r2SCAN+rVV10 run on Sn₃TiSb₅ (Cmmm, no. 65) finished: volume per atom = 26.4 Å^3/atom
r2SCAN meta-GGA run on Tm₂BaO₄ (Pnma, no. 62) finished: volume per atom = 14.9 Å^3/atom
r2SCAN+rVV10 run on Ir₂InCo₂NaS₈ (P1̄, no. 2) finished: volume per atom = 18.3 Å^3/atom
r2SCAN+rVV10 run on HfInYTe₅ (P31m, no. 157) finished: mass density = 6.31 g/cm³, energy relative to competing phases = 56 meV/atom, atomisation energy per atom = 4.24 eV per atom
r2SCAN meta-GGA run on IrMg₆O₈ (Fm3̄m, no. 225) finished: formation energy from the elements = -2.51 eV per atom
r2SCAN meta-GGA run on Ga₄Fe₂Mo (I4/mmm, no. 139), (211) slab finished: E_surf = 1.57 J/m²
r2SCAN meta-GGA run on NbSnSrN₃ (Pna2₁, no. 33) finished: formation energy from the elements = -0.78 eV per atom
r2SCAN meta-GGA run on OsNa₂F₇ (Pnma, no. 62) (remark: the magnetic order is undecided) finished: net magnetization = 0.00 μ_B/atom
r2SCAN+rVV10 run on SnZrS₄ (P2₁/m, no. 11) finished: calculated band gap Eg = 1.25 eV
r2SCAN meta-GGA run on BeGa2SiN4 (Pc) finished: mass density = 4.89 g/cm³, energy relative to competing phases = 68 meV/atom, atomisation energy per atom = 5.12 eV per atom
r2SCAN+U run on VB2O4 (P21) finished: max. atomic moment = 2.23 Bohr magnetons, magnetization = 0.00 T, E(lowest non-FM order) − E(FM) = -15 meV per magnetic atom
r2SCAN meta-GGA run on Th₄NiN₄ (I4/mmm, no. 139) finished: formation energy from the elements = -1.54 eV per atom
r2SCAN+U run on Fe₁₈Zn₅O₃₂ (I4̄, no. 82) finished: modulus of rigidity (G) = 71 GPa, E-modulus = 185 GPa
r2SCAN meta-GGA run on ordered CuI₀.₇₅Br₀.₂₅ (I4̄2m, no. 121) finished: calculated band gap Eg = 1.45 eV
r2SCAN meta-GGA run on CaCoCrWSe6 (P-1) (remark: the magnetic order is undecided) finished: net magnetization = 0.09 μ_B/atom
r2SCAN+rVV10 run on BiAlV₃ (R3m, no. 160), spin-restricted finished: formation energy from the elements = -0.08 eV per atom